Calculated properties

Within ωB97X-D3(BJ), the gas-phase abstraction Cu(iPr-amd) + Cl → Cu(CH3CH(CH2)NC(CH3)NCH(CH3)CH3) + HCl (iPr-amd: N,N'-diisopropylacetamidinate) is found to have a ΔrS(298 K, 1 bar) of 10.9 J/(mol K) and a reaction zero-point energy change ΔE_ZPE of -15.3 kJ/mol. the gas-phase insertion SiH2I2 + SiH2 → SiH3SiHI2 was studied in ωB97X-D3(BJ), where its ΔrS(298 K, 1 bar) equals -145.3 J/(mol K) and its reaction zero-point energy change ΔE_ZPE equals 14.0 kJ/mol. the gas-phase reaction HCl + SiH(NH2)3 → H2 + SiCl(NH2)3 (second reactant: a molecular model of a hydride on nitride; surface modeled: silicon nitride) was studied in ωB97X-D3(BJ), where its ΔrS(298 K, 1 bar) equals -25.1 J/(mol K) and its reaction zero-point energy change ΔE_ZPE equals -8.5 kJ/mol. the gas-phase oxidative addition RhCp + CH3OH → RhH(CH3O)Cp was studied in ωB97X-D3(BJ), where its ΔrS(298 K, 1 bar) equals -176.0 J/(mol K) and its reaction zero-point energy change ΔE_ZPE equals -3.9 kJ/mol. Within ωB97X-D3(BJ), the gas-phase abstraction Ru(CH3)Cp(CO)2 + OH → Ru(CH2)Cp(CO)2 + H2O is found to have a ΔrS(298 K, 1 bar) of 21.3 J/(mol K) and a reaction zero-point energy change ΔE_ZPE of -3.9 kJ/mol. Within ωB97X-D3(BJ), the gas-phase abstraction Ru(cymene)(chd) + H → Ru(cyclo[C(C(CH3)2)CHCHC(CH3)CHCH])(chd) + H2 (chd: 1,3-cyclohexadiene, cymene: p-cymene) is found to have a ΔrS(298 K, 1 bar) of 34.8 J/(mol K) and a reaction zero-point energy change ΔE_ZPE of -10.9 kJ/mol. the gas-phase ligand-exchange reaction TiI4 + Zn(C2H5)2 → Ti(C2H5)I3 + Zn(C2H5)I was studied in ωB97X-D3(BJ), where its ΔrS(298 K, 1 bar) equals 22.6 J/(mol K) and its reaction zero-point energy change ΔE_ZPE equals -1.6 kJ/mol. Within ωB97X-D3(BJ), the gas-phase ligand-exchange reaction Rh(CH2CHCH2)3 + Al(C2H5)3 → Rh(CH2CHCH2)2(C2H5) + Al(CH2CHCH2)(C2H5)2 is found to have a ΔrS(298 K, 1 bar) of 3.0 J/(mol K) and a reaction zero-point energy change ΔE_ZPE of -0.7 kJ/mol.